HSE06 run on rhombohedral Y3ScO6 (R-3) finished: computed bandgap = 6.2 eV
r2SCAN, from the optical spectrum run on triclinic ordered MgHf0.5Zr1.5N3 (P-1) finished: intraband plasma energy ħω_p = 4.84 eV